r²SCAN predicts that Au3TaSe4 (P-43m, cubic) has a mean atomic volume of 28.1 Å³/atom.